With N12, we obtain for the Li_{Ni} defect in Ni2 Si2 Zr1 (I4/mmm, No. 139) (1 of 10 replaced) (remark: doubtful: it includes the strain energy of another functional's geometry) a substitution energy E_sub of 1.3 eV.

With r2SCAN+rVV10, we obtain for the P_{O} defect in strontium gallium tantalate (Fm-3m, No. 225) (1 of 18 replaced) (remark: doubtful: the cell's symmetry or starting geometry may have kept it from a lower structure) a substitution energy E_sub of 7.9 eV.

Calculations on the Al_{Pb} defect (site 2 of 2) in Cd1 Pb4 Te5 (C2/m, No. 12) (1 of 12 replaced) with rev-vdW-DF2 (remark: doubtful: it includes the strain energy of another functional's geometry) yield a substitution energy E_sub of 0.7 eV.

Calculations on Sb substituting for Ga in Ti2GaN (P63/mmc) (1 in 8) with r²SCAN yield a substitution energy E_sub of 0.6 eV.

With vdW-DF-cx, we obtain for S substituting for O (6-fold site) in tetragonal SrTiO3 (I4/mcm) (1 in 24) (remark: doubtful: it includes the strain energy of another functional's geometry) a substitution energy E_sub of 4.4 eV.

Calculations on the Ag_{Fe} defect (site 3 of 3) in Fe2 Mn1 Ni1 Pt2 (P4/mmm, No. 123) (1 of 16 replaced) with MACE-MPA-0 (machine-learned potential) (remark: not the ground state) yield a substitution energy E_sub of 0.8 eV.

With PET-OMat-S (machine-learned potential), we obtain for the As_{Se} defect (site 1 of 4) in 6R-tantalum(IV) selenide (1 of 16 replaced) (remark: doubtful: it includes the strain energy of another functional's geometry) a substitution energy E_sub of 1.2 eV.

With PET-OMat-S+D3(BJ) (machine-learned potential), we obtain for the P_{Se} defect in Se1 Te2 (R3m, No. 160) (1 of 16 replaced) a substitution energy E_sub of 1.0 eV.